Computed values

r2SCAN+rVV10 shifted to the HSE06 gap run on C14H10BrF3O4 in #2 finished: zero-frequency electronic refractive index = 1.76, optical permittivity ε_opt = 3.09, index of refraction at 589 nm = 1.82, birefringence Δn at long wavelengths = 0.421, optical anisotropy Δn (589 nm) = 0.522, constringence = 14